crystal, space group, case, functional, remark, result
pristine AlN(101̄0), -, "O atom (in C6O5W; bonded to C; 5.2 Å above the adsorbate-free surface's top heavy atom; one of 2 alike) of reacted W(CO)6 (split into C6O5W (on Al and N) and O (on Al)), adsorbate coverage of 1.08 per nm²", r2SCAN+rVV10, other products may be lower, length of the O–C bond 1.14 Å
product complex of the gas-phase ligand exchange Ni(acac)2 + AlI3 → Ni(acac)I + Al(acac)I2, -, triplet; acac: acetylacetonate, ωB97X-D3(BJ), -, additional inter-reactant O–Al bond distance 1.80 Å; Mayer bond order for the additional inter-reactant O-Al bond 0.72; sum of Hirshfeld atomic charges Σq over the fragment from reactant 1 0.37 e; sum of atomic spin populations over the first reactant 1.84
Ge_2Si≡Ge• near SiO₂ on relaxed Si₀.₂₅Ge₀.₇₅(001), -, "0.5 Å into the Si0.25Ge0.75 from interface 2, total charge 0, reaction: Ge• + NH3 → Ge-NH2 + H", RPBE + transition-state theory with a kT/h prefactor, "one path at one site in one model; the bonds that change differ from those named; the released atom ends up bonded, not free; the reactants have a lower arrangement; not checked against measurements", log10 of the zero-point-energy-corrected forward reaction frequency in Hz (s⁻¹) at 125 °C 3.5; log10 of the zero-point-energy-corrected forward reaction frequency in Hz (s⁻¹) at 400 °C 7.6
alpha-quartz SiO2, P3221, "Mg on Si's site next to interstitial Li, in its lowest form at each charge", HSE, the supercell may bias an open shell's anisotropy; not checked against measurements, "P_min (q = 0), lowest principal value of the elastic dipole tensor Pij (P > 0 for expansion) -0.2 eV; P2 (q = 0), elastic dipole tensor eigenvalue with P1 ≤ P2 ≤ P3 (positive for expansion) 4.4 eV; P1 in the 0 charge state (elastic dipole principal values ordered P1 ≥ P2 ≥ P3, positive for dilatation of the crystal) 10.7 eV"
O-site N with added H close to the a-Al₂O₃/a-InGaZnO₄ interface, -, 0.6 Å into the a-InGaZnO₄ from interface 2, r²SCAN, one site in one model; the glass itself may hold the carrier; the passivant doesn't stay bonded at the defect; includes a wider rearrangement of the stack; an unsure charge correction; the same calculation in HSE06 missed its lab check, "Et − Ev (+6/0), a-InGaZnO₄ 0.66 eV"
rhombohedral bismuth selenide, "R3̄m, No. 166", "calcium substitutional on bismuth, using elemental reference phases for the atomic chemical potentials", rev-vdW-DF2 with HSE06 band edges, not checked against measurements, formation energy (EF = Eg/2) -2.81 eV; ground-state defect charge for EF − EV = Eg/2 -1 e
TaN (tantalum nitride), "P6̄2m, No. 189", "fluorine diffusing interstitially, F displacing N from its site, fast direction (near-isotropic), HF and H₂ each at 1 bar, dilute, no compound formed", PBEsol + harmonic transition-state theory on rescaled r2SCAN geometries and vibrations, not checked against measurements; a lower path may have been missed, log10 permeability in atoms/(m·s) at 100 °C -68.3; log10 permeability in atoms/(m·s) at 400 °C -29.9; log10 permeability in atoms/(m·s) at 800 °C -12.0
rutile titanium dioxide, "P4₂/mnm, No. 136", "chromium substitutional on titanium, total magnetization (μB): 2 for q = 0, 3 for q = -1", HSE, "depends on the cell's size; such barriers missed their lab check, and real ones can be far lower", "Eb,n (classical, CC diagram, q = 0 before capture) 0.40 eV; ΔEb for e⁻ capture (Marcus), initial charge state 0 0.46 eV"
WSi₂ (tungsten disilicide), "I4/mmm, No. 139", "niobium substitutional on silicon, chemical-potential range limited by precipitation of the pure elements or by vacancies forming spontaneously, without other compounds as competing phases", PBEsol on r2SCAN geometries, not checked against measurements; may not be converged with the cell's size, heat of solution of bulk niobium at the W-rich limit 2.26 eV; heat of solution of bulk niobium at the Si-rich limit 2.93 eV
"indium zinc oxide (amorphous, 1 In per 2 Zn)", -, metal with a share of the trapped electrons at an O vacancy holding one H (charge -1; with two electrons trapped on metals), r²SCAN, such values missed their lab check; a learned potential made the glass; most sites may ionize in a larger cell; some sites include a lasting rearrangement of the glass; most sites are probably less stable than at charge +1, "⁶⁷Zn QCC magnitude (C_Q), avg. of 19 sites where the metal is Zn 21.7 MHz; min abs(C_Q) of ⁶⁷Zn over 19 sites where the atom is Zn 7.4 MHz; ⁶⁷Zn C_Q magnitude (max of 19 Zn sites) 45.8 MHz; SD (1σ) of abs(C_Q) for ⁶⁷Zn over 19 Zn sites 12.4 MHz; average of abs(C_Q) for zinc-67 over the 4 sites where it is bound to 2 O 42.2 MHz; average of abs(C_Q) for zinc-67 over the 15 sites where it is bound to 3 O 16.2 MHz"
amorphous 3:2:1 indium-gallium-zinc oxide, -, "Ga atom (neighbours O at 1.82, 1.86, 1.88 and 1.93 Å; nearest metal In at 3.10 Å; 3.34 Å from the defect) at an O vacancy holding one H (charge 0; as H on metal; the missing O was bonded to 4 In; nearest metals In at 2.1 Å, In at 2.1 Å, In at 2.1 Å, In at 2.6 Å and In at 2.9 Å)", LAK on r2SCAN geometries, a learned potential made the glass; it may ionize in a larger cell; this form is never the stable one in HSE06, s-orbital spin population in the atom's PAW sphere 0.001 electrons; p-orbital spin population in the atom's PAW sphere 0.000 electrons; d-orbital spin population in the atom's PAW sphere 0.002 electrons
monoclinic gallium oxide, -, "sulfur substitutional on oxygen, O site surrounded by 3 Ga atoms averaging 1.91 Å away, m_tot(q = +1) = 1 μB, m_tot(q = 0) = 0 μB", r²SCAN, "one charge is never the lowest (negative U); from an extrapolated curve; such barriers missed their lab check, and real ones can be far lower", "ΔEb for e⁻ capture (Marcus), initial charge state +1 1.18 eV"
gaseous SiCl2(OH2), -, name: aquadichlorosilicon, binary-encounter-Bethe (BEB) theory on G0W0 levels//ωB97X-D3(BJ), this method missed its lab check, maximum total electron ionization cross section σ_max 12.9 Å²
(0001) LaF₃, -, "ligand transfer F* + Al(CH3)3 → CH3* + AlF(CH3)2, which hands CH3 to a top La atom (originally bonded to 9 F; already with 1 CH3 in place of as many F), A = 1.33 nm² per surface cell", RPBE//r2SCAN+rVV10, r2SCAN+rVV10 missed its lab check on barriers; a higher saddle may lie on the way; a lower path may exist; the ligand ends on another atom, "effective activation energy Ea,eff (largest uphill climb from any state to a later one, desorption included) 1.56 eV"
hydroxylated (1̄11) surface of monoclinic HfO₂ with 2.3 terminal and 2.3 bridging OH groups per nm², -, "surface Hf atom (bonded to 6 O, and to N of the adsorbate; 1.5 Å below the adsorbate-free surface's top heavy atom) beside the adsorbed product of the step O-W(NtBu)2(NMe2)* + H2O → O-W(NtBu)2(OH)* + HNMe2 (earlier: W(NtBu)2(NMe2)2 binds at O-H and loses NMe2 as HNMe2), adsorbate coverage of 0.76 per nm²", r2SCAN on r2SCAN+rVV10 geometries, the product may have lower forms, "atoms-in-molecules (AIM) charge on Hf in the ground state 2.65 e; Bader atomic charge q(Hf) in the core-hole final state, hole charge counted 2.77 e"
substitutional Ga at a site 2.3 Å below the Ru(101̄1) surface, -, -, rev-vdW-DF2, this method missed its lab check on pure metals, "substitution energy of Ga for Ru (Ga referenced to gas-phase GaH₃ minus 3/2 H₂, Ru to solid Ru) -1.33 eV; energy of the impurity at this site relative to the same kind of site 4.4 Å deep (negative means more stable here) 0.17 eV"
Mo₂N (dimolybdenum nitride), "I4₁/amd, No. 141", rhenium interstitial, PBEsol on r2SCAN geometries, "not checked against measurements; the host's order may not be its lowest; the perfect host can distort, which makes this less sure; a lower, disordered structure isn't counted", "dissolution energy of Re, referenced to bulk Re 7.07 eV"
the reaction tmm* → CH2C(CH)CH2* + H* on Al/Ru-terminated RuAl(110), -, tmm: trimethylenemethane, r2SCAN+rVV10//rev-vdW-DF2, the same calculation in rev-vdW-DF2 missed its lab check; the slab's lower magnetic state isn't used, "forward barrier Ea,fwd, referenced to the adsorbed reactant 0.42 eV"
the aqueous oxidation of the Si-H bond of Si(SiH3)3-H (a cluster model of silicon) by H2O2, -, "no further explicit waters, etchant at 1 mol/L, one-step oxidation", ωB97M-V/SMD//B3LYP-D4, "this method missed its lab check; the change with temperature is unreliable; a closed shell was kept, though an open one is lower; B3LYP-D4 and ωB97M-V disagree, so the saddle may be misplaced; probably too high, as this functional overestimates saddles with a long O-O bond", "effective activation Gibbs energy at 80 °C (maximum rise above the lowest preceding minimum, reactants included) 191.3 kJ mol⁻¹; base-10 logarithm of the per-bond Eyring rate in s⁻¹ at 80 °C and an etchant concentration of 1 mol L⁻¹ -15.4"
amorphous 4:1:1 indium-gallium-zinc oxide, -, "Ga atom (bonded to 4 O; 2.48 Å from the defect) at interstitial H (charge -1; as a hydroxyl; nearest metals Ga at 2.5 Å, Ga at 2.5 Å, In at 2.6 Å, In at 2.7 Å and In at 2.8 Å)", LAK on r2SCAN geometries, "such values missed their lab check; a learned potential made the glass; the structure isn't a minimum in HSE06; metals trap two of the electrons, and in HSE06 such forms are almost never as stable as charge +1", ⁷¹Ga NMR quadrupolar coupling parameter C_Q 24.0 MHz
"indium zinc oxide (amorphous, 5 In per 1 Zn)", -, "O atom (neighbours In at 2.10 Å (which has 5 O), In at 2.11 Å (6 O), In at 2.15 Å (5 O)), melt-quench model no. 7, without defects, 1 eV smearing, energy calibration from the experimental ZnO peak position", LAK with a full core hole on r2SCAN geometries, such values missed their lab check; a learned potential made the glass, O K-edge absorption onset at a cross section of 0.25 Mb 531.09 eV; centroid energy of the O K-edge absorption spectrum between 528 and 548 eV 538.31 eV; O K-edge XANES peak energy (peak 1 of 3) 532.9 eV; photon energy of O K-edge absorption peak 2 of 3 537.5 eV; O K-edge XANES peak position (peak 3 of 3) 543.9 eV
free-standing monolayer h-BN with a Stone-Wales defect and one adsorbed Sc atom, -, "at its adsorption site for approach from above, sheet supercell of 72 atoms", HSE06+rVV10 on r2SCAN+rVV10 geometries, -, HOMO energy referenced to vacuum at the atom-bearing face -4.25 eV; lowest unoccupied level relative to vacuum on the atom side -2.48 eV
SiC (silicon carbide), "P6₃mc, No. 186", "Na occupying an interstitial site at the (4,4)-type quadruple Shockley SF parallel to (0001), 4H stacking, Zhdanov indices ordered towards the Si face, total charge +1 e", PBEsol on rescaled r2SCAN geometries (VASP), not checked against measurements; uncertain by about 0.01 eV from the potential step across the fault, "segregation energy at the lowest site near the fault centre, negative if bound, from the lower-energy side of the polar fault 0.125 eV"
interstitial F at the coincidence interface of B20 CoSi(001) with TiN(001), -, "one impurity atom per 0.77 nm², near-coincidence match of 4:9 surface cells, in-plane rotation 0°, misfit accommodated by straining TiN -2.4% and -2.4%", RPBE, "the same calculation in r2SCAN missed its lab check; an idealized interface, with no sites tried inside the TiN; the interface was relaxed in a higher electronic state; the host has moments that may be an artifact", "Rice-Wang change in cleavage work per impurity atom (negative when embrittling), impurity left on the CoSi side of the cleaved interface -2.09 eV"
ZrSiO₄ (zirconium silicate), "I4₁/amd, No. 141", "hydrogen interstitial next to an yttrium substitutional on zirconium, charge -1, spin 1/2, about C1 symmetry, nucleus: Y with 8 O at 2.22 to 2.50 Å, part of the defect, 3.74 Å from the atom with the most spin", PBEsol on HSE06 geometries, this charge is never the stable one, Voronoi spin population of the atom 0.001 electrons
Si–O bond-breaking reaction of SiF₃-OSiH₃ (SiO₂ cluster model) in water with NH₂OH as the O-nucleophile, -, "3 additional explicit water molecules, 1 M etchant, associative mechanism", ωB97M-V/C-PCM//B3LYP-D4, this method missed its lab check, "free energy of the pre-reaction complex with respect to the isolated reactants at 25 °C 29.0 kJ mol⁻¹; free energy of the Si–O bond-forming transition state TS1 relative to the isolated reactants at 25 °C 31.0 kJ mol⁻¹; G_rel of the 1st intermediate (adduct, T = 25 °C, referenced to separated reactants) 25.2 kJ mol⁻¹; G_rel of the 2nd TS (H transfer, 25 °C, reference: reactants at infinite separation) 37.2 kJ mol⁻¹; Gibbs free energy of the second intermediate (adduct) relative to the separated reactants at 25 °C -11.4 kJ mol⁻¹; TS3 free energy referenced to the free reactants (Si-O bond making, 25 °C) 4.4 kJ mol⁻¹"
"gallium zinc oxide (amorphous, 1 Ga per 5 Zn)", -, "O atom (bonded to 1 Ga and 3 Zn at 1.89 to 2.09 Å), no defects, quench #4", HSE06 on r2SCAN geometries, such values missed their lab check; a learned potential made the glass, ¹⁷O quadrupole coupling C_Q (eQV_zz/h) -0.95 MHz
amorphous 2:1:2 indium-gallium-zinc oxide, -, "In atom (neighbours O at 2.04, 2.06, 2.18, 2.19 and 2.22 Å; nearest metal Zn at 3.12 Å; 2.68 Å from the defect) at interstitial H (charge +1; as a hydroxyl; nearest metals Zn at 2.5 Å, In at 2.7 Å, Zn at 2.7 Å, In at 2.8 Å and In at 3.5 Å)", r²SCAN, "not checked against measurements; a learned potential made the glass; includes a lasting rearrangement of the glass; without the cell's charged background, about 0.2 eV higher per unit of positive charge; with the core hole its sign may differ", "In 1s binding energy shift in the initial-state approximation, relative to the In mean in the pristine film 0.37 eV; initial-state In 1s core-level binding energy shift relative to the same atom in the defect-free structure 0.36 eV"
bare ZrO₂(1̄11) in the monoclinic phase, -, "reaction Zr(NMe2)4 → Zr(NMe2)3* + NMe2* (dissociative adsorption), lateral cell size 1.33 nm²", r2SCAN+rVV10, other bonds change too; the saddle covers only a later part of the step; charges from the smooth valence density, "total Bader charge of the atoms that came from the gas, at the transition state 0.05 e"
Rh(cyclo[C(CHCH₃)CHCHCHCH])(chd)* → Rh(chd)* + cyclo[C(CHCH₃)CHCHCHCH]* on Rh(100), -, "chd: 1,3-cyclohexadiene", harmonic transition-state theory on RPBE//rev-vdW-DF2, "the barrier may be far too high, as the path may not begin at the reactant's lowest pose; the path may not begin at the reactant's pose; DFT didn't follow the whole path", "log10 kb (s⁻¹ per site, unit coverages) at 300 °C 6.2"
wurtzite gallium nitride, -, "silicon substitutional on gallium next to a manganese substitutional on gallium, charge +1, spin 2, about Cs symmetry, nucleus: Ga with 4 N at 1.94 to 1.95 Å, 3.2 Å from the atom with the most spin, mean of 2 alike", DD-PBE0 on HSE06 geometries, the isotropic part lacks core polarization, A_iso(⁶⁹Ga) 17.1 MHz; ⁶⁹Ga anisotropic hyperfine parameter b (A∥ = a + 2b) 1.32 MHz
bare α-Al₂O₃ (0001) substrate, -, "Co atom (bonded to 5 C and Co, and to Al of the surface) of intact adsorbed dicobalt hexacarbonyl tert-butylacetylene, adsorbate coverage of 0.73 per nm²", r2SCAN on r2SCAN+rVV10 geometries, "a bond of the surface opens; less sure, as electrons probably drifted into a level that the hole pulls down", "Bader atomic charge q(Co) in the core-hole final state, hole charge counted 0.37 e; screening electrons gained by the adsorbate with the core hole (Bader count, which overstates charge transfer) 0.22"